We ran HSE06 on r2SCAN geometries on a primary F recoil in AlF3 (aluminum trifluoride) (α-AlF3 structure, bonded to 2 Al, 176-atom cell at 0 K, kicked along [0.7 0.3 -1 0.95], 28° from pointing at a bonded neighbour, on a line that passes 0.8 Å from the F atom 5.0 Å ahead, one trajectory after a recoil of 42.8 eV) (remark: not checked against measurements) and found that its stored energy E_stored of the displacement damage after structural relaxation is 5.56 eV.

When a recoiling Al atom in AlSb (F-43m) (bonded to 4 Sb, 144-atom cell at 0 K, kicked along [0.27 -0.77 1], 48° from pointing at a bonded neighbour, on a line that passes 1.1 Å from the Al atom 4.2 Å ahead, one trajectory after a recoil of 9.95 eV) is calculated with HSE06 on r2SCAN geometries (remark: not checked against measurements), the stored energy E_stored of the displacement damage after structural relaxation is 4.93 eV.

When a recoiling N atom in BN (hexagonal BN structure, bonded to 3 B, 192-atom cell at 0 K, at r2SCAN+rVV10's lattice, kicked along [-0.1 -0.52 0.62 1], 77° from pointing at a bonded neighbour, on a line that passes 1.2 Å from the B atom 3.0 Å ahead, one trajectory after a recoil of 24.8 eV) is calculated with HSE06 on r2SCAN geometries (remark: not checked against measurements), the stored energy E_stored of the displacement damage after structural relaxation is 9.41 eV.

When a recoiling O atom in InGaZnO4 (layered, Ga/Zn-ordered structure, axes b < a < c, bonded to 3 In and 1 Zn, 182-atom cell at 0 K, kicked about 3° off [010], 43° from pointing at a bonded neighbour, on a line that passes 0.2 Å from the O atom 3.3 Å ahead, one trajectory after a recoil of 14.3 eV) is calculated with RPBE on r2SCAN geometries (remark: not checked against measurements; may depend on the k-points and the cell's size), the stored energy E_stored of the displacement damage after structural relaxation is 5.78 eV.

We ran RPBE on r2SCAN geometries on a recoiling Si atom in Si2N2O (sinoite structure, axes c < b < a, bonded to 3 N and 1 O, 200-atom cell at 0 K, kicked along [-0.32 1 -0.84], 36° from pointing at a bonded neighbour, on a line that passes 1.0 Å from the O atom 3.6 Å ahead, one trajectory after a recoil of 61.6 eV) (remark: not checked against measurements) and found that its stored energy E_stored of the displacement damage after structural relaxation is 6.17 eV.

We ran RPBE on r2SCAN geometries on a primary Te recoil in Sb2Te3 (antimony tritelluride) (tetradymite structure, bonded to 6 Sb, 140-atom cell at 0 K, at r2SCAN+rVV10's lattice, kicked along [0.07 -1 0.93 0.13], 47° from pointing at a bonded neighbour, on a line that passes 1.9 Å from the Te atom 4.0 Å ahead, one trajectory after a recoil of 13.1 eV) (remark: not checked against measurements) and found that its stored energy E_stored of the displacement damage after structural relaxation is 4.22 eV.

We ran PBEsol on r2SCAN geometries on a primary Se recoil in WSe2 (tungsten(IV) selenide) (2H polytype, bonded to 3 W, 150-atom cell at 0 K, at r2SCAN+rVV10's lattice, kicked about 3° off the line of one of its bonds, away from that neighbour, 98° from pointing at a bonded neighbour, 133° from the c axis, on a line that passes 2.3 Å from the Se atom 3.0 Å ahead, one trajectory after a recoil of 10.9 eV) (remark: not checked against measurements) and found that its stored energy E_stored of the displacement damage after structural relaxation is 6.26 eV.